First-principles data

DD-r2SCANH predicts that lithium bisulfide in Pmc21, orthorhombic has a computed band gap of 6.02 eV.

LAK gives NbW4Mo2 in Cm (+1.5% biaxial strain in the (001) plane) a DOS within ~0.2 eV of EF of 0.356 states/eV per atom.

MGGAC predicts that CZSiS in Pmn21, orthorhombic ([001] axis strained uniaxially by +1.5%) has a strong-absorption onset (α = 10 μm⁻¹) of 3.412 eV, a 589 nm reflectivity of 20.33 %, a n(589 nm) of 2.642, a k at 589 nm of 0.001, a n(193 nm) of 2.628 and a k at 193 nm of 1.265.

rVV10 predicts that MnC18N5H16O4 in P-1, triclinic ([001] axis strained uniaxially by +4.5%) (remark: doubtful) has an electron effective mass of 3.12 m_0.

GGA-PBEsol predicts that Rb2PdBrCl2I in Amm2, orthorhombic has a computed band gap of 1.05 eV.

GGA-PBEsol gives NbCr2InB4 (niobium chromium indium boride) in Pmmm, orthorhombic (remark: without LO-TO splitting) a maximum zone-center phonon frequency (no LO-TO splitting) of 864 cm-1.

HSE predicts that Lu3In5 intermetallic in Cmmm, orthorhombic has a lowest Γ-point phonon frequency excluding acoustic modes (imaginary reported as negative) of 34.77 cm-1.

GGA-PBEsol predicts that ScPtAuCu intermetallic in Pmmm, orthorhombic ((001) plane strained biaxially by +0.75%) has a DOS within ~0.2 eV of EF of 0.610 states/eV per atom, a Fermi velocity averaged over the Fermi surface of 4.038 10⁵ m/s, an energy difference ΔE with respect to the unstrained lattice of 0.395 meV/atom and a ⟨σ∥⟩ (tension positive) of 1.115 GPa.

GGA-PBEsol predicts that Fe6GaTl intermetallic in P4/mmm, tetragonal ((001) plane strained biaxially by +1.5%) has a volume per atom of 12.7 Å3/atom.

LDA predicts that TaNb2WSe8 (tantalum niobium tungsten selenide) in Imm2, orthorhombic has a computed band gap of 0.00 eV.

GGA-PBEsol predicts that Mo2PtNiSi2 (molybdenum platinum nickel silicide) in F-43m, cubic has a formation energy from the elements of -0.02 eV/atom.

SG4 predicts that cadmium monosulfide in P3m1, trigonal (remark: doubtful: it includes the strain energy of another functional's geometry) has a formation energy from the elements of -0.56 eV/atom. In experiments on CdS (hexagonal, P63mc), the formation enthalpy is -161.9 kJ/mol, or -0.839 eV/atom.

r²SCAN gives Cd3Zn5S6Te2 in P3m1 (-0.8% biaxial strain in the (0001) plane) a volume per atom of 23.7 Å3/atom.

EAM (force field) gives Ti3MoAl2 intermetallic in Cmmm, orthorhombic ((100) plane strained biaxially by +3%) an energy difference ΔE with respect to the unstrained lattice of 14.82 meV/atom and a ⟨σ∥⟩ (tension positive) of 4.171 GPa.

HSE gives Sr2CoGe (strontium cobalt germanide) in R3m, rhombohedral a computed band gap of 0.00 eV.

GGA-PBEsol predicts that Co4Pt5In in P4/mmm has a DOS within ~0.2 eV of EF of 1.086 states/eV per atom, an electron spin polarization in an energy window around EF of -63.49 % and a maximum local spin moment of 1.929 Bohr magnetons.